Task: estimate the PET-OMAD-S (machine-learned potential) result for orthorhombic AgLaPt2Zn2 (space group Cccm, orthorhombic).
Answer: bulk modulus 126 GPa

Task: estimate the PET-OMAD-S (machine-learned potential) result for rhombohedral BiCdGaTe (space group R3m, rhombohedral).
Answer: bulk modulus 40 GPa

Q: What does DFT (PBEsol) give for cubic AlGaNi (space group F-43m, cubic)?
A: The bulk modulus is 123 GPa.

Q: What does DFT-LDA give for tetragonal AgCaSi2Zn (space group I-4m2, tetragonal)?
A: The bulk modulus is 90 GPa.

Q: What does PET-OMat-S (machine-learned potential) give for rhombohedral Al7As6P (space group R3m, rhombohedral)?
A: The bulk modulus is 69 GPa.

Task: estimate the r2SCAN meta-GGA result for triclinic AgInSe5Zn3 (space group P1, triclinic).
Answer: bulk modulus 59 GPa

Q: What does PET-MAD-S 1.6 (machine-learned potential) give for tetragonal Au2BaInSn (space group I-4m2, tetragonal)?
A: The bulk modulus is 61 GPa.

Q: What does DFT (PBEsol) give for orthorhombic Br2IK2Na (space group Immm, orthorhombic)?
A: The bulk modulus is 15 GPa.

Q: What does DFT (PBEsol) give for LaCo2Al (space group R-3m) (remark: doubtful: it relaxed to a cell whose proportions differ from the given one's by over 8%)?
A: The bulk modulus is 91 GPa.

Task: estimate the DFT (PBEsol) result for tetragonal B2Ti2W (space group P4/mbm, tetragonal).
Answer: bulk modulus 245 GPa

Task: estimate the PET-OMat-S (machine-learned potential) result for Mg2HfRh4In (space group P4/mmm).
Answer: bulk modulus 144 GPa

Q: What does PET-OMAD-S (machine-learned potential) give for A7 P?
A: The bulk modulus is 71 GPa.
As measured, P (R-3m) has a bulk modulus of 46 GPa (rhombohedral, powder, high-pressure phase, extrapolated to zero pressure, diamond anvil XRD).

Task: estimate the r2SCAN+rVV10 result for monoclinic CdCl2FTl (space group P21/m, monoclinic).
Answer: bulk modulus 20 GPa

Q: What does DFT (PBEsol) give for Zr4Hf4SiGe3 (space group I4mm)?
A: The bulk modulus is 129 GPa.

Q: What does PET-MAD-S 1.6+D3(BJ) (machine-learned potential) give for orthorhombic HgMg5O6 (space group Amm2, orthorhombic)?
A: The bulk modulus is 129 GPa.

Task: estimate the PET-OMAD-S (machine-learned potential) result for cubic AgInLaMg (space group F-43m, cubic).
Answer: bulk modulus 53 GPa

Q: What does PET-OMat-S (machine-learned potential) give for tetragonal NiPZn (space group P4/nmm, tetragonal)?
A: The bulk modulus is 120 GPa.

Task: estimate the rVV10 result for tetragonal CdMnSn (space group P4/nmm, tetragonal) (remark: not the ground state).
Answer: bulk modulus 56 GPa

Q: What does PET-MAD-S 1.6 (machine-learned potential) give for W8AlGa3 (space group Immm)?
A: The bulk modulus is 218 GPa.

Task: estimate the PET-MAD-S 1.6 (machine-learned potential) result for monoclinic As2GaIn5Sb4 (space group Cm, monoclinic).
Answer: bulk modulus 47 GPa

Q: What does DFT (PBEsol) give for rhombohedral CaCu2Pt (space group R3m, rhombohedral)?
A: The bulk modulus is 67 GPa.

Q: What does BEEF-vdW give for cubic In2IrRh (space group Fm-3m, cubic)?
A: The bulk modulus is 152 GPa.

Q: What does DFT (PBEsol) give for trigonal AuBa2Mg (space group P3m1, trigonal)?
A: The bulk modulus is 14 GPa.

Q: What does PET-OMat-S (machine-learned potential) give for WCuSe2 (space group P63mc)?
A: The bulk modulus is 97 GPa.

Q: What does rVV10 give for monoclinic Hf2S8SnZr (space group C2/m, monoclinic)?
A: The bulk modulus is 38 GPa.

Q: What does DFT (PBEsol) give for hexagonal AlOZr2 (space group P63/mmc, hexagonal)?
A: The bulk modulus is 149 GPa.

Q: What does EAM (force field) give for cubic Co3Pt (space group Pm-3m, cubic)?
A: The bulk modulus is 193 GPa.

Q: What does PET-OMat-S (machine-learned potential) give for orthorhombic SiTaTi (space group Fmmm, orthorhombic)?
A: The bulk modulus is 172 GPa.

Task: estimate the GFN1-xTB (tight binding) result for tetragonal AlAsGa4P4 (space group I-4m2, tetragonal).
Answer: bulk modulus 67 GPa

Q: What does DFT (PBEsol) give for Zn2NiSi (space group P63/mmc)?
A: The bulk modulus is 139 GPa.

Task: estimate the SevenNet-0 (machine-learned potential) result for ScTa2Al4 (space group I4/mmm).
Answer: bulk modulus 119 GPa

Task: estimate the PET-OMat-S (machine-learned potential) result for monoclinic B6Mo2Ta3W (space group C2, monoclinic).
Answer: bulk modulus 289 GPa